Within PBEsol on r2SCAN+rVV10 geometries, a short-circuited TiN(111)/Hf0.5Zr0.5O2(001)/TiN(111) capacitor with a polar Pca2_1 film and Ti-terminated electrodes (8 cation planes, ordered alloy model, TiN in the rock-salt structure strained to fit the film, abrupt interfaces with a single polar domain, P counted from cubic fluorite, top-interface first electrode plane with its metal swapped for Nb, polarized toward the top interface) (remark: not checked against measurements) is found to have an electric field in the film perpendicular to the interfaces (positive in the polarisation direction) of 4.3 MV/cm.

a shorted capacitor of polar (Pca21) Hf0.5Zr0.5O2 (001) between W(110) electrodes (8 cation planes thick, ordered alloy, bcc W strained to fit the film, single domain, polarization counted from cubic fluorite, with Ge in place of all the outermost cations at its top interface, polarized away from the top interface) was studied in PBEsol on r2SCAN+rVV10 geometries (remark: not checked against measurements; an interface reacted), where its electric field in the film perpendicular to the interfaces (positive in the polarisation direction) equals -3.6 MV/cm.

a short-circuited TiN(111)/ZrO2(001)/TiN(111) capacitor with a polar Pca2_1 film and Ti-terminated electrodes (8 cation planes thick, rock-salt TiN strained to fit the film, abrupt single-domain model, polarization counted from cubic fluorite, with 1/2 O removed and 1/2 N added for each outermost cation at its top interface, polarized toward the top interface) was studied in TASK on r2SCAN+rVV10 geometries (remark: not checked against measurements; a band edge is near the Fermi level in r2SCAN+rVV10, so carriers may spill into the film), where its electric field in the film perpendicular to the interfaces (positive in the polarisation direction) equals -5.3 MV/cm.